First-principles data

amorphous 3:2:1 indium-gallium-zinc oxide, In atom (bonded to 5 O; 2.59 Å from the defect) at an O vacancy (charge +2; the missing O was bonded to 2 In and 1 Ga; nearest metals Ga at 2.3 Å, In at 2.5 Å, In at 2.6 Å, Zn at 2.9 Å and In at 3.1 Å) | r2SCAN (remark: not checked against measurements; a learned potential made the glass; without the cell's charged background, about 0.2 eV higher per unit of positive charge; with the core hole its sign may differ) | initial-state indium 1s core-electron binding energy minus its mean value in the film without defects 0.36 eV | initial-state ΔBE(In 1s) vs. the same atom without the defect 0.22 eV
amorphous In-Zn-O with In:Zn = 5:1, In atom (neighbours O at 2.05, 2.07 and 2.18 Å; H at 1.86 and 1.88 Å; nearest metal In at 3.27 Å; 1.78 Å from the defect) at an O vacancy holding two H (charge 0; as two H on metals; the missing O was bonded to 3 In; nearest metals In at 1.8 Å, In at 2.2 Å, In at 2.3 Å, In at 3.1 Å and In at 3.3 Å) | r2SCAN (remark: not checked against measurements; a learned potential made the glass; includes a lasting rearrangement of the glass; with the core hole its sign may differ) | initial-state indium 1s core-electron binding energy minus its mean value in the film without defects 0.26 eV | initial-state ΔBE(In 1s) vs. the same atom without the defect 0.33 eV
amorphous 2:1:3 indium-gallium-zinc oxide, In atom (bonded to 5 O; 3.01 Å from the defect) at interstitial H (charge -1; as H on metal; nearest metals In at 1.9 Å, In at 2.0 Å, In at 3.0 Å, Zn at 3.5 Å and Zn at 3.6 Å) | r2SCAN (remark: not checked against measurements; a learned potential made the glass; usually not the lowest form at this charge; includes a lasting rearrangement of the glass; without the cell's charged background, about 0.2 eV higher per unit of positive charge; with the core hole its sign may differ) | initial-state indium 1s core-electron binding energy minus its mean value in the film without defects 0.29 eV | initial-state ΔBE(In 1s) vs. the same atom without the defect 0.05 eV
amorphous In-Ga-O with In:Ga = 2:1, In atom (bonded to 6 O; 2.82 Å from the defect) at interstitial H (charge -1; as H on metal; nearest metals In at 1.7 Å, Ga at 2.6 Å, In at 2.8 Å, In at 3.0 Å and In at 3.4 Å) | r2SCAN (remark: not checked against measurements; a learned potential made the glass; usually not the lowest form at this charge; includes a lasting rearrangement of the glass; without the cell's charged background, about 0.2 eV higher per unit of positive charge; with the core hole its sign may differ) | initial-state indium 1s core-electron binding energy minus its mean value in the film without defects -0.17 eV | initial-state ΔBE(In 1s) vs. the same atom without the defect 0.03 eV
amorphous 3:1:1 indium-gallium-zinc oxide, In atom (bonded to 5 O; 3.51 Å from the defect) at an O vacancy holding one H (charge -1; as H on metal; the missing O was bonded to 2 In and 2 Zn; nearest metals Zn at 1.7 Å, In at 2.2 Å, Zn at 2.3 Å, In at 2.6 Å and Zn at 3.7 Å) | r2SCAN (remark: not checked against measurements; a learned potential made the glass; it may ionize in a larger cell; metals trap two of the electrons, and in HSE06 such forms are almost never as stable as charge +1; without the cell's charged background, about 0.2 eV higher per unit of positive charge; with the core hole its sign may differ) | initial-state indium 1s core-electron binding energy minus its mean value in the film without defects 0.02 eV | initial-state ΔBE(In 1s) vs. the same atom without the defect -0.29 eV
amorphous In-Zn-O with In:Zn = 2:1, In atom (bonded to 5 O; 2.28 Å from the defect) at an O vacancy (charge +2; the missing O was bonded to 4 In and 1 Zn; nearest metals In at 2.3 Å, In at 2.3 Å, Zn at 2.4 Å, In at 2.4 Å and In at 2.5 Å) | r2SCAN (remark: not checked against measurements; a learned potential made the glass; without the cell's charged background, about 0.2 eV higher per unit of positive charge; with the core hole its sign may differ) | initial-state indium 1s core-electron binding energy minus its mean value in the film without defects 0.36 eV | initial-state ΔBE(In 1s) vs. the same atom without the defect 0.33 eV
amorphous-phase In2O3, In atom (with a share of the trapped electrons; neighbours O at 2.15, 2.23, 2.26, 2.29 and 2.33 Å; nearest metal In at 3.05 Å; 2.22 Å from the defect) at an O vacancy holding one H (charge -1; as H on metal; the missing O was bonded to 4 In; nearest metals In at 1.9 Å, In at 2.2 Å, In at 2.4 Å, In at 2.4 Å and In at 3.4 Å) | r2SCAN (remark: not checked against measurements; a learned potential made the glass; it may ionize in a larger cell; metals trap two of the electrons, and in HSE06 such forms are almost never as stable as charge +1; includes a lasting rearrangement of the glass; without the cell's charged background, about 0.2 eV higher per unit of positive charge; with the core hole its sign may differ) | initial-state indium 1s core-electron binding energy minus its mean value in the film without defects 0.11 eV | initial-state ΔBE(In 1s) vs. the same atom without the defect 0.02 eV
amorphous 2:3:1 indium-gallium-zinc oxide, In atom (bonded to 5 O; to 6 O without the defect; 2.50 Å from the defect) at an O vacancy with one H 3.0 Å away (charge -1; as H on metal; the missing O was bonded to 2 Ga and 1 Zn; the metals nearest to the vacant site are Zn at 1.8 Å, In at 2.0 Å, In at 2.5 Å, Ga at 3.3 Å and Ga at 3.5 Å) | r2SCAN (remark: not checked against measurements; a learned potential made the glass; metals trap two of the electrons, and in HSE06 such forms are almost never as stable as charge +1; includes a lasting rearrangement of the glass; without the cell's charged background, about 0.2 eV higher per unit of positive charge; with the core hole its sign may differ) | initial-state indium 1s core-electron binding energy minus its mean value in the film without defects 0.22 eV | initial-state ΔBE(In 1s) vs. the same atom without the defect 0.38 eV
amorphous 4:1:1 indium-gallium-zinc oxide, In atom (bonded to 6 O; 3.65 Å from the defect) at an O vacancy (charge +2; the missing O was bonded to 3 In; nearest metals In at 2.3 Å, In at 2.4 Å, In at 2.8 Å, In at 3.6 Å and In at 3.6 Å) | r2SCAN (remark: not checked against measurements; a learned potential made the glass; includes a lasting rearrangement of the glass; without the cell's charged background, about 0.2 eV higher per unit of positive charge; with the core hole its sign may differ) | initial-state indium 1s core-electron binding energy minus its mean value in the film without defects -0.05 eV | initial-state ΔBE(In 1s) vs. the same atom without the defect 0.28 eV
amorphous 5:1:3 indium-gallium-zinc oxide, In atom (bonded to 5 O; to 6 O without the defect; 2.46 Å from the defect) at an O vacancy (charge +2; the missing O was bonded to 2 In and 2 Zn; nearest metals In at 2.3 Å, In at 2.5 Å, Zn at 2.5 Å, Zn at 2.7 Å and Zn at 2.8 Å) | r2SCAN (remark: not checked against measurements; a learned potential made the glass; includes a lasting rearrangement of the glass; without the cell's charged background, about 0.2 eV higher per unit of positive charge; with the core hole its sign may differ) | initial-state indium 1s core-electron binding energy minus its mean value in the film without defects 0.17 eV | initial-state ΔBE(In 1s) vs. the same atom without the defect 0.49 eV
amorphous 1:2:1 indium-gallium-zinc oxide, In atom (bonded to 4 O and 1 H; to 5 O without the defect; 2.26 Å from the defect) at an O vacancy holding one H (charge +1; as H on metal; the missing O was bonded to 2 In and 1 Ga; nearest metals Ga at 1.9 Å, In at 2.3 Å, In at 2.3 Å, Zn at 3.0 Å and In at 3.7 Å) | r2SCAN (remark: not checked against measurements; a learned potential made the glass; without the cell's charged background, about 0.2 eV higher per unit of positive charge; with the core hole its sign may differ) | initial-state indium 1s core-electron binding energy minus its mean value in the film without defects 0.63 eV | initial-state ΔBE(In 1s) vs. the same atom without the defect 0.56 eV
amorphous In-Zn-O with In:Zn = 1:1, In atom (bonded to 5 O; 3.87 Å from the defect) at an O vacancy with one H 2.3 Å away (charge -1; as H on metal; the missing O was bonded to 1 In and 3 Zn; the metals nearest to the vacant site are In at 1.5 Å, Zn at 1.7 Å, Zn at 1.9 Å, Zn at 2.4 Å and Zn at 3.4 Å) | r2SCAN (remark: not checked against measurements; a learned potential made the glass; it may ionize in a larger cell; metals trap two of the electrons, and in HSE06 such forms are almost never as stable as charge +1; without the cell's charged background, about 0.2 eV higher per unit of positive charge; with the core hole its sign may differ) | initial-state indium 1s core-electron binding energy minus its mean value in the film without defects -0.12 eV | initial-state ΔBE(In 1s) vs. the same atom without the defect 0.12 eV
amorphous 5:1:6 indium-gallium-zinc oxide, In atom (bonded to 5 O; 2.16 Å from the defect) at an O vacancy with one H 2.5 Å away (charge -1; as H on metal; the missing O was bonded to 3 In; the metals nearest to the vacant site are In at 1.9 Å, In at 2.2 Å, In at 2.4 Å, In at 2.5 Å and Ga at 3.6 Å) | r2SCAN (remark: not checked against measurements; a learned potential made the glass; it may ionize in a larger cell; metals trap two of the electrons, and in HSE06 such forms are almost never as stable as charge +1; includes a lasting rearrangement of the glass; without the cell's charged background, about 0.2 eV higher per unit of positive charge; with the core hole its sign may differ) | initial-state indium 1s core-electron binding energy minus its mean value in the film without defects 0.10 eV | initial-state ΔBE(In 1s) vs. the same atom without the defect 0.06 eV
amorphous 1:3:6 indium-gallium-zinc oxide, In atom (bonded to 5 O; to 6 O without the defect; 2.67 Å from the defect) at an O vacancy (charge +2; the missing O was bonded to 3 In and 1 Zn; nearest metals Zn at 2.4 Å, In at 2.4 Å, In at 2.5 Å, In at 2.7 Å and In at 2.9 Å) | r2SCAN (remark: not checked against measurements; a learned potential made the glass; includes a lasting rearrangement of the glass; without the cell's charged background, about 0.2 eV higher per unit of positive charge; with the core hole its sign may differ) | initial-state indium 1s core-electron binding energy minus its mean value in the film without defects -0.20 eV | initial-state ΔBE(In 1s) vs. the same atom without the defect -0.22 eV
amorphous In-Ga-Zn oxide (In:Ga:Zn = 1:4:1), In atom (with a share of the trapped electrons; neighbours O at 2.10, 2.14, 2.21 and 2.57 Å; nearest metal Ga at 2.67 Å; 1.56 Å from the defect) at an O vacancy with one H 2.0 Å away (charge -1; as H on metal; the missing O was bonded to 1 In and 2 Ga; the metals nearest to the vacant site are Ga at 1.5 Å, In at 1.6 Å, Ga at 2.3 Å, Ga at 3.3 Å and Zn at 3.6 Å) | r2SCAN (remark: not checked against measurements; a learned potential made the glass; metals trap two of the electrons, and in HSE06 such forms are almost never as stable as charge +1; without the cell's charged background, about 0.2 eV higher per unit of positive charge; with the core hole its sign may differ) | initial-state indium 1s core-electron binding energy minus its mean value in the film without defects 0.14 eV | initial-state ΔBE(In 1s) vs. the same atom without the defect -0.06 eV
amorphous In-Zn-O with In:Zn = 1:2, In atom (bonded to 5 O; 3.26 Å from the defect) at an O vacancy (charge 0; the missing O was bonded to 1 In and 3 Zn; nearest metals Zn at 1.6 Å, In at 1.6 Å, Zn at 2.2 Å, Zn at 2.8 Å and In at 3.3 Å) | r2SCAN (remark: not checked against measurements; a learned potential made the glass; it may ionize in a larger cell; with the core hole its sign may differ) | initial-state indium 1s core-electron binding energy minus its mean value in the film without defects 0.19 eV | initial-state ΔBE(In 1s) vs. the same atom without the defect 0.04 eV
amorphous 1:1:2 indium-gallium-zinc oxide, In atom (bonded to 5 O; to 6 O without the defect; 2.27 Å from the defect) at an O vacancy (charge +2; the missing O was bonded to 2 In, 1 Ga and 1 Zn; nearest metals In at 2.3 Å, Zn at 2.5 Å, Ga at 2.8 Å, In at 2.8 Å and Ga at 3.0 Å) | r2SCAN (remark: not checked against measurements; a learned potential made the glass; without the cell's charged background, about 0.2 eV higher per unit of positive charge; with the core hole its sign may differ) | initial-state indium 1s core-electron binding energy minus its mean value in the film without defects 0.55 eV | initial-state ΔBE(In 1s) vs. the same atom without the defect 0.67 eV
amorphous In-Ga-O with In:Ga = 3:1, In atom (with a share of the trapped electrons; neighbours O at 2.10, 2.15 and 2.21 Å; nearest metal In at 3.07 Å; 2.59 Å from the defect) at interstitial H (charge -1; as a hydroxyl; nearest metals In at 2.6 Å, In at 2.6 Å, In at 2.9 Å, In at 3.2 Å and In at 3.5 Å) | r2SCAN (remark: not checked against measurements; a learned potential made the glass; metals trap two of the electrons, and in HSE06 such forms are almost never as stable as charge +1; without the cell's charged background, about 0.2 eV higher per unit of positive charge; with the core hole its sign may differ) | initial-state indium 1s core-electron binding energy minus its mean value in the film without defects 0.74 eV | initial-state ΔBE(In 1s) vs. the same atom without the defect 0.69 eV
amorphous 2:1:1 indium-gallium-zinc oxide, In atom (neighbours O at 2.16, 2.18, 2.22, 2.24 and 2.37 Å; H at 1.77 Å; nearest metal Ga at 2.89 Å; 1.77 Å from the defect) at interstitial H (charge -1; as H on metal; nearest metals In at 1.8 Å, In at 2.7 Å, Zn at 2.8 Å, Zn at 2.9 Å and Zn at 3.5 Å) | r2SCAN (remark: not checked against measurements; a learned potential made the glass; usually not the lowest form at this charge; without the cell's charged background, about 0.2 eV higher per unit of positive charge; with the core hole its sign may differ) | initial-state indium 1s core-electron binding energy minus its mean value in the film without defects -0.03 eV | initial-state ΔBE(In 1s) vs. the same atom without the defect -0.12 eV
melt-quenched amorphous InGaZnO4 (quench rate 3 K/ps), In atom (bonded to 5 O; 3.74 Å from the defect) at an O vacancy holding one H (charge +1; as H on metal; the missing O was bonded to 1 In, 1 Ga and 1 Zn; nearest metals Zn at 1.8 Å, In at 2.0 Å, Ga at 2.5 Å, Ga at 3.3 Å and In at 3.7 Å) | r2SCAN (remark: not checked against measurements; a learned potential made the glass; without the cell's charged background, about 0.2 eV higher per unit of positive charge; with the core hole its sign may differ) | initial-state indium 1s core-electron binding energy minus its mean value in the film without defects -0.47 eV | initial-state ΔBE(In 1s) vs. the same atom without the defect 0.05 eV
amorphous 1:3:2 indium-gallium-zinc oxide, In atom (bonded to 6 O; 2.04 Å from the defect) at an O vacancy (charge +2; the missing O was bonded to 1 In, 2 Ga and 1 Zn; nearest metals In at 2.0 Å, Ga at 2.3 Å, Zn at 2.4 Å, Ga at 2.4 Å and In at 2.7 Å) | r2SCAN (remark: not checked against measurements; a learned potential made the glass; includes a lasting rearrangement of the glass; without the cell's charged background, about 0.2 eV higher per unit of positive charge; with the core hole its sign may differ) | initial-state indium 1s core-electron binding energy minus its mean value in the film without defects -0.04 eV | initial-state ΔBE(In 1s) vs. the same atom without the defect -0.01 eV
amorphous In-Ga-O with In:Ga = 1:1, In atom (bonded to 6 O; to 5 O without the defect; 2.47 Å from the defect) at interstitial H (charge -1; as a hydroxyl; nearest metals Ga at 2.4 Å, In at 2.5 Å, In at 2.6 Å, Ga at 3.1 Å and In at 3.2 Å) | r2SCAN (remark: not checked against measurements; a learned potential made the glass; metals trap two of the electrons, and in HSE06 such forms are almost never as stable as charge +1; includes a lasting rearrangement of the glass; without the cell's charged background, about 0.2 eV higher per unit of positive charge; with the core hole its sign may differ) | initial-state indium 1s core-electron binding energy minus its mean value in the film without defects 0.15 eV | initial-state ΔBE(In 1s) vs. the same atom without the defect -0.14 eV
amorphous In-Ga-Zn oxide (In:Ga:Zn = 3:1:2), In atom (bonded to 5 O; 2.68 Å from the defect) at an O vacancy with one H 4.4 Å away (charge -1; as H on metal; the missing O was bonded to 3 In; the metals nearest to the vacant site are In at 1.5 Å, In at 2.2 Å, Ga at 2.5 Å, In at 2.7 Å and In at 3.5 Å) | r2SCAN (remark: not checked against measurements; a learned potential made the glass; it may ionize in a larger cell; metals trap two of the electrons, and in HSE06 such forms are almost never as stable as charge +1; includes a lasting rearrangement of the glass; without the cell's charged background, about 0.2 eV higher per unit of positive charge; with the core hole its sign may differ) | initial-state indium 1s core-electron binding energy minus its mean value in the film without defects -0.23 eV | initial-state ΔBE(In 1s) vs. the same atom without the defect -0.16 eV
amorphous 10:1:1 indium-gallium-zinc oxide, In atom (bonded to 6 O; to 5 O without the defect; 4.00 Å from the defect) at an O vacancy holding two H (charge 0; as two H on metals; the missing O was bonded to 3 In and 1 Ga; nearest metals Ga at 1.8 Å, In at 2.3 Å, In at 2.4 Å, In at 2.5 Å and In at 3.6 Å) | r2SCAN (remark: not checked against measurements; a learned potential made the glass; includes a lasting rearrangement of the glass; with the core hole its sign may differ) | initial-state indium 1s core-electron binding energy minus its mean value in the film without defects 0.19 eV | initial-state ΔBE(In 1s) vs. the same atom without the defect 0.10 eV
amorphous In-Zn-O with In:Zn = 1:3, In atom (bonded to 4 O; to 5 O without the defect; 2.48 Å from the defect) at an O vacancy (charge +2; the missing O was bonded to 1 In and 3 Zn; nearest metals Zn at 2.3 Å, Zn at 2.3 Å, Zn at 2.5 Å, In at 2.5 Å and Zn at 3.1 Å) | r2SCAN (remark: not checked against measurements; a learned potential made the glass; includes a lasting rearrangement of the glass; without the cell's charged background, about 0.2 eV higher per unit of positive charge; with the core hole its sign may differ) | initial-state indium 1s core-electron binding energy minus its mean value in the film without defects 0.78 eV | initial-state ΔBE(In 1s) vs. the same atom without the defect 0.59 eV
amorphous In-Ga oxide (In:Ga = 1:5), In atom (bonded to 6 O; 3.98 Å from the defect) at an O vacancy with two H 4.0 and 5.8 Å away (charge +2; as one H on metal and a hydroxyl; the missing O was bonded to 3 Ga; the metals nearest to the vacant site are Ga at 2.1 Å, Ga at 2.2 Å, Ga at 2.6 Å, Ga at 2.8 Å and Ga at 3.0 Å) | r2SCAN (remark: not checked against measurements; a learned potential made the glass; includes a lasting rearrangement of the glass; without the cell's charged background, about 0.2 eV higher per unit of positive charge; with the core hole its sign may differ) | initial-state indium 1s core-electron binding energy minus its mean value in the film without defects -0.17 eV | initial-state ΔBE(In 1s) vs. the same atom without the defect 0.22 eV